DFT results

Calculations on Sc2NbVAl4Sb4 (space group C222) (+1.6% biaxial strain in the (010) plane, other dimensions held) with PBEsol yield an electronic DOS in a window of about ±0.4 eV centered on the Fermi energy of 0.557 states/eV per atom, an energy difference ΔE with respect to the unstrained lattice of 6.531 meV/atom and an avg. in-plane stress (+ = tension) of 3.383 GPa.